Crystal, System, Theory, Remark, Result
a-InGaZnO4 model prepared by cooling at 3 K/ps, "O atom (bonded to 1 Ga and 3 Zn; 2.31 Å from the defect) at an O vacancy (charge +2; the missing O was bonded to 1 In, 1 Ga and 2 Zn; nearest metals Zn at 2.1 Å, Zn at 2.2 Å, Ga at 2.2 Å, In at 2.3 Å and Ga at 2.9 Å)", HSE06 on r2SCAN geometries, such values missed their lab check; a learned potential made the glass, electric quadrupole coupling constant C_Q of the O-17 nucleus 3.48 MHz
alpha-cristobalite SiO2 (101) surface carrying 4.9 × 10¹⁴ single silanols/cm², "band of the O-H stretch of OH bonded to Si (2 modes per cell) at the reacting site before the step O-H* + Si(nPr)Cl3 → O-SiCl3* + C3H8, cell covering 1.6 square nanometres", DFT (PBEsol), not checked against measurements, IR band intensity per simulation cell (electric field along the surface normal) 3.4 km/mol